* Rb2CdO2 (Pbcn), (001) slab, 9.4 Å film: hybrid DFT (HSE06) calculated band gap 2.4 eV
* BiSbIn2O6 (R3): DFT (PBEsol) calculated band gap 2.6 eV
* MnPdAl2 (P4/mmm): DFT (r2SCAN) calculated band gap 0.0 eV
* strontium metavanadate (C2/m), (110) slab, 6.7 Å film: DFT (LDA) calculated band gap 2.6 eV
* AsPSe3 (C2/m): DFT (LDA) calculated band gap 0.6 eV
* In2SeS (P2/m), (100) slab, 18.5 Å film: DFT (PBEsol) calculated band gap 0.0 eV
* Hf5In2 (C2/m), (100) slab, 12.6 Å film: HSE12s calculated band gap 0.0 eV
* Ni2AgSb4 (C2/m): hybrid DFT (HSE06) (remark: doubtful: it relaxed to a cell whose proportions differ from the given one's by over 8%) calculated band gap 0.0 eV